| formula | symmetry | case | method | result |
|---|---|---|---|---|
| RbKTe | P4/nmm | - | PBEsol | lowest zone-centre optic mode frequency (negative when imaginary) 40.48 cm-1; relative permittivity ε<sub>r</sub> (electronic contribution, averaged over directions) 3.983; mean long-wavelength refractive index 1.996 |
| PtSrTeO<sub>6</sub> | P312, #149 | - | PBEsol | lowest zone-centre optic mode frequency (negative when imaginary) 123.6 cm-1; relative permittivity ε<sub>r</sub> (electronic contribution, averaged over directions) 4.476; mean long-wavelength refractive index 2.116; optical anisotropy Δn (n<sub>e</sub> − n<sub>o</sub>) -0.443 |
| rhenium iron boride (ReFeB<sub>2</sub>) | Amm2, #38 | same cell size and shape as MnFeB<sub>2</sub> | PBEsol | lowest zone-centre optic mode frequency (negative when imaginary) 229.9 cm-1 |
| magnesium silver indium telluride (Mg<sub>2</sub>AgInTe<sub>4</sub>) | I-42m, #121 | - | PET-MAD-S 1.6+D3(BJ) (machine-learned potential) | lowest zone-centre optic mode frequency (negative when imaginary) 34.34 cm-1; average κ<sub>L</sub> at 300 K 2.654 W/m-K; κ<sub>L</sub> perpendicular to c at 300 K 2.793 W/m-K; phonon thermal conductivity along the c-axis at 300 K 2.375 W/m-K; κ<sub>l</sub>,avg (300 K, no isotope scattering) 2.683 W/m-K |
| Nb-Zn compound Nb<sub>3</sub>Zn | Pm-3m, #221 | same cell size and shape as Zr<sub>3</sub>Zn | PET-OMat-S (machine-learned potential) | lowest zone-centre optic mode frequency (negative when imaginary) 125.1 cm-1 |
| CuCeOTe | P4/nmm, #129 | - | PBEsol | lowest zone-centre optic mode frequency (negative when imaginary) 47.53 cm-1 |
| Na4ZnAs2 | R-3m | - | PET-MAD-S 1.6 (machine-learned potential) | lowest zone-centre optic mode frequency (negative when imaginary) 33.61 cm-1; average κ<sub>L</sub> at 300 K 1.703 W/m-K; κ<sub>L</sub> perpendicular to c at 300 K 1.847 W/m-K; phonon thermal conductivity along the c-axis at 300 K 1.415 W/m-K; κ<sub>l</sub>,avg (300 K, no isotope scattering) 1.707 W/m-K |
| Sc-Ag-Zn compound Sc<sub>3</sub>Ag<sub>2</sub>Zn | P4/mmm, #123 | same cell size and shape as Sc<sub>3</sub>Ni<sub>2</sub>Zn | PBEsol | lowest zone-centre optic mode frequency (negative when imaginary) 101.6 cm-1 |
| Li-Tl compound Li<sub>3</sub>Tl | Fm-3m, #225 | under biaxial strain of +1% in the (111) plane | rev-vdW-DF2 | lowest zone-centre optic mode frequency (negative when imaginary) 175.8 cm-1 |
| Ru-Al compound RuAl<sub>5</sub> | P-3m1, #164 | - | HSE06 | lowest zone-centre optic mode frequency (negative when imaginary) 76.66 cm-1 |
| KAgTl2O2 | Cm | - | PBEsol | lowest zone-centre optic mode frequency (negative when imaginary) 45.06 cm-1 |
| Y-Ni-Ga compound Y<sub>2</sub>Ni<sub>2</sub>Ga | Immm, #71 | under biaxial strain of +0.75% in the (001) plane | PET-OMat-S (machine-learned potential) | lowest zone-centre optic mode frequency (negative when imaginary) 115.5 cm-1 |
| NbIr3 | Pm-3m | +2.25% biaxial strain in the (001) plane | SevenNet-l3i5 (machine-learned potential) | lowest zone-centre optic mode frequency (negative when imaginary) 73.66 cm-1 |
| magnesium mercury zinc selenide (Mg<sub>2</sub>HgZn<sub>2</sub>Se<sub>5</sub>) | R3m, #160 | - | r²SCAN | lowest zone-centre optic mode frequency (negative when imaginary) 19.58 cm-1; average κ<sub>L</sub> at 300 K 2.676 W/m-K; κ<sub>L</sub> perpendicular to c at 300 K 3.692 W/m-K; κ<sub>l</sub>,avg (300 K, no isotope scattering) 2.774 W/m-K |
| PbAg2SiS3Se | P1 | - | PBEsol | lowest zone-centre optic mode frequency (negative when imaginary) 32.89 cm-1 |
| Fe-Co-Zn compound FeCo<sub>2</sub>Zn | Fm-3m, #225 | - | PET-OMat-S (machine-learned potential) | lowest zone-centre optic mode frequency (negative when imaginary) 201.4 cm-1 |